| formula | space group | case | method | remark | result |
|---|---|---|---|---|---|
| RaNbO2N | P4/mmm | (112) surface | r²SCAN+rVV10 | perhaps lowered by a distortion | surface energy 1.1 J/m2 |
| Ga₂SiTe | I4̄2d | (1 0 1) surface | band alignment in G0W0 (on r²SCAN's bands) | - | ionisation energy by G0W0 5.33 eV; electron affinity by G0W0 3.76 eV |
| Ta₆NbW₃ | P2₁/m | (0 1 0) surface | r²SCAN | - | work function 4.8 eV |
| Al₇₂SbO₇₂N₂₃ | P3m1 | - | HSE | - | theoretical band gap 3.1 eV |
| TbBiSe₃ | R3m | - | r²SCAN+rVV10 | - | formation energy -1.3 eV/atom |
| TbB | Cmcm | - | r²SCAN+D4 | - | bulk modulus 70 GPa |
| BaAl₂Sb₂O₇ | R32 | (0001) surface | r²SCAN+rVV10 | - | semilocal electron affinity 1.21 eV; semilocal ionisation energy 4.90 eV |
| HfMoN | P4/nmm | - | r²SCAN | - | elongation of the equilibrium shape 1; flatness of the equilibrium shape 1.37; share of the equilibrium shape on its main form of face 56 %; mean surface energy of the equilibrium shape 1.93 J/m²; formation energy of a 5 nm particle -1.041 eV per atom; sphericity of the equilibrium shape 0.81 |
| MgHg₂Cd₂Te₅ | I4̄m2 | H at an interstitial site (Hᵢ) | the study of a defect (r²SCAN+rVV10, against HSE06's band edges) | - | defect's formation energy in mid-gap, under the growth that favours it 1.42 eV |
| Co2Al | P4/mmm | (102) surface | r²SCAN | - | work function 4.5 eV |
| chalcopyrite lithium gallium ditelluride | - | (1 1 0) surface | the study of adsorption in HSE06+D4 (starting from r²SCAN's structures) | - | adsorption energy of CO by HSE06+D4 -0.39 eV |
| V3N2 | R-3c | - | r²SCAN+rVV10 | - | density 6.22 g/cm³; energy above competing phases 50 meV/atom; cohesive energy 6.09 eV/atom; states at Fermi level 0.69 per eV per atom |